First-principles data

a-In–Ga–Zn–O with cation ratio In:Ga:Zn = 1:1:4, O atom (bonded to 1 Ga and 2 Zn; 2.98 Å from the defect) at an O vacancy (charge 0; the missing O was bonded to 1 In and 2 Zn; nearest metals Zn at 1.6 Å, Zn at 1.7 Å, In at 1.8 Å, Zn at 2.8 Å and In at 3.0 Å); r2SCAN (remark: not checked against measurements; a learned potential made the glass; with the core hole its sign may differ); initial-state O 1s binding-energy shift (relative to its element's mean in the defect-free film) -0.34 eV; initial-state O 1s binding-energy shift (relative to the same atom without the defect) -0.06 eV
non-crystalline Si2N2O with functional groups at areal densities of 1.7 nm⁻² (NH2), 3.4 nm⁻² (OH) and 3.4 nm⁻² (NH), etch step (*N)(*O)2SiF + HF(g) + NH3(g) → (*N)(*O)SiF2 + *OH + NH3(g) (HF breaking the Si-O back bond, with NH3 as the proton's relay), reacting Si with initial Si–F 1.59 Å, Si–O 1.62 and 1.62 Å and Si–N 1.70 Å, 1.62 Å bond cleaved, 1.18 nm² supercell; HSE06-D3(BJ)//r2SCAN+rVV10 (remark: not checked against measurements; its edge-sharing tetrahedra may be unusually reactive; one patch of a glass that a learned potential made; one site of one small amorphous model; the surface is metastable, as it has a lower form); reaction energy (from the separated reactants to the separated products) -0.32 eV; reaction energy (from the separated reactants to the adsorbed products, before desorption) -1.19 eV; desorption energy of the gaseous product 0.87 eV
bilayer of a-HfO2 on top of a-In2O3, Hf atom (bonded to 6 O at 2.02 to 2.26 Å; 3.1 Å from the defect's centre; 3.6 Å into the amorphous HfO2 from the interface) at an O vacancy with added S (charge +6; 2.2 Å into the amorphous HfO2 from the interface) in a stack; HSE06 (remark: one small model of the interface; includes a wider rearrangement of the stack); intrinsic-atomic-orbital (IAO) charge of Hf (ground state) 1.52 e
interstitial F in amorphous In-Zn-O with an In/Zn atomic ratio of 1/1; DD-PBE0 (remark: a learned potential made the glass; not checked against measurements; a lower hop is often missed; one hop doesn't show how mobile it is); standard deviation over sites of the lowest single-hop barrier (charge -1, F moves to another place) 0.43 eV
gaseous Ga2(C6H12NO)2(Me)4 in the saturated vapor over solid Ga2(C6H12NO)2(Me)4 (C6H12NO has SMILES CC([O-])=NC(C)(C)C), molecular crystal, space group P-1, hypothetical packing copied from the Al analogue; rev-vdW-DF2 (remark: this method missed its lab check on differences between like compounds; melting and decomposition are ignored; this method overstates metal-organics' vapor pressures, on average over tenfold; a free molecule has an imaginary mode; this functional's sublimation energies depend on the pseudopotentials); mole fraction (at the temperature where the vapor pressure is 1 Torr) 2.7e-05
orthorhombic (Pca2_1) HfO2(111) ferroelectric capacitor with Ru(0001) electrodes at zero bias, 6 cation planes thick, hcp Ru strained to fit the film, abrupt single-domain model, polarization counted from cubic fluorite, with 1 O added for each outermost cation at its top interface, polarized toward the top interface; TASK on r2SCAN+rVV10 geometries (remark: not checked against measurements); shift of the top interface's electron barrier from the stoichiometric interface's 0.84 eV
N-substituted InAs (F-43m, 3.12% N occupancy on the As site, 5.6×10²⁰ cm⁻³), neutral dopants in a periodic supercell, lattice constants fixed at the undoped r2SCAN+rVV10 values, without SOC; HSE06 on r2SCAN geometries (remark: not checked against measurements); shift of the valence band edge on doping (aligned at the host's cores) -0.029 eV; spectral weight kept by the valence band edge 96 %; share of the valence band edge on N 1.3 %; shift of the conduction band edge on doping (aligned at the host's cores) -0.304 eV; spectral weight kept by the conduction band edge 86 %; share of the conduction band edge on N 2.8 %
Ho-doped polar orthorhombic Hf0.5Zr0.5O2 (Pca2₁) with Ho on 12.5% of cation sites and charge-compensating vacancies on 3.12% of O sites, fully relaxed Hf14Zr14Ho4O62 supercell, one special quasi-random structure; r2SCAN+rVV10 (remark: not checked against measurements); Hill bulk modulus 211 GPa; Hill shear modulus 91 GPa
bixbyite Y2O3, Al-vacancy pair (AlY–VO), -2 charge state, on the yttrium site with 6 oxygen neighbors between 2.25 and 2.33 Å; r2SCAN (remark: the vacancy's electrons may be shared out unevenly); Bader charge of Y (mean over 2 atoms 4.1 Å from the defect's centre) 2.20 e; Bader charge of O (one atom 4.7 Å from the defect's centre) -1.48 e; Bader charge of Y (one atom 5.0 Å from the defect's centre) 2.19 e; Bader charge of O (one atom 5.7 Å from the defect's centre) -1.46 e
rutile TiO2 with 3 Ti replaced by V and 1 by Li in a supercell of 16 formula units, energetically most favorable arrangement found, stress-free monoclinic cell (Cm); LDA (remark: not checked against measurements); calculated band gap 1.37 eV
bond scission in SiH3CH3* to give CH3* and SiH3* on Si-terminated NbSi2(10-12) with a pre-existing Cl adlayer of 9.1 atoms per nm², surface cell area 1.53 nm²; harmonic transition-state theory on r2SCAN+rVV10//rev-vdW-DF2 (remark: the same calculation in rev-vdW-DF2 missed its lab check on clean surfaces' barriers; the layer has a lower arrangement that the search missed; the surface itself rearranges; the layer rearranges into a lower form than its reference; the search may have missed a lower arrangement of the layer; may include a further rebuilding of the surface; only an estimate, as no saddle converged); log10 of the reaction probability per collision from the gas (300 °C, if the layer doesn't block it) -14.8
Si(110) surface with all other sites capped by H, band of the Si-H stretch of SiH bonded to three Si (2 modes per cell) beside the reacting site before the step Ga(CH3)3(g) → Ga(CH3)2* + CH3* (at two bonded surface atoms (bare Si and bare Si)), cell area 1.3 nm²; rev-vdW-DF2 (remark: not checked against measurements); infrared intensity (per cell, field normal to the surface) 15 km/mol
a-In–Ga–Zn–O with cation ratio In:Ga:Zn = 4:1:1, O atom (bonded to 2 In and 1 Ga; 2.96 Å from the defect) at an O vacancy holding one H (charge -1; as H on metal; the missing O was bonded to 3 In and 1 Zn; nearest metals In at 1.9 Å, Zn at 2.2 Å, In at 2.3 Å, In at 2.5 Å and Ga at 3.2 Å); r2SCAN (remark: not checked against measurements; a learned potential made the glass; it may ionize in a larger cell; metals trap two of the electrons, and in HSE06 such forms are almost never as stable as charge +1; without the cell's charged background, about 0.2 eV higher per unit of positive charge; with the core hole its sign may differ); initial-state O 1s binding-energy shift (relative to its element's mean in the defect-free film) -0.52 eV; initial-state O 1s binding-energy shift (relative to the same atom without the defect) -0.28 eV
beta-Ga2O3 [C2/m, #12], Al-Sn pair (AlGa–SnGa), +1 charge state, on the gallium site with 6 oxygen neighbors between 1.94 and 2.07 Å; r2SCAN (remark: such values missed their lab check); initial-state O 1s binding-energy shift from the perfect crystal (one atom 1.2 Å from the defect's centre) 0.65 eV; initial-state O 1s binding-energy shift from the perfect crystal (one atom 1.4 Å from the defect's centre) 0.67 eV; initial-state O 1s binding-energy shift from the perfect crystal (mean over 2 atoms 2.4 Å from the defect's centre) 0.23 eV; initial-state O 1s binding-energy shift from the perfect crystal (one atom 2.5 Å from the defect's centre) 0.72 eV; initial-state O 1s binding-energy shift from the perfect crystal (one atom 2.6 Å from the defect's centre) 0.70 eV; initial-state O 1s binding-energy shift from the perfect crystal (one atom 3.2 Å from the defect's centre, the lower in value of 2 sorts there) 0.14 eV
wurtzite ZnO [P63mc, #186], P replacing O (PO), total spin moment of 0 μB in the +1 charge state and 1 μB in the 0 charge state; HISS (remark: one charge is never the lowest (negative U); a lower electronic state was found; one vibration describes it poorly; such values missed their lab check); Huang Rhys factor (charge +1, from the geometry of charge 0) 29; effective phonon energy (charge +1, along the +1/0 configuration coordinate) 45 meV; effective phonon energy (charge 0, along the +1/0 configuration coordinate) 33 meV
rutile TiO2 with 4 V for Ti and 1 Ti vacancy in 16 formula units, lowest arrangement found, stress-free, space group C2, the ideal rutile cell's axes a ≤ b; PBEsol on r2SCAN+rVV10 geometries (remark: not checked against measurements); mean Born effective charge of O along a -2.94 e; mean Born effective charge of O along b -2.94 e; mean Born effective charge of O along c -3.26 e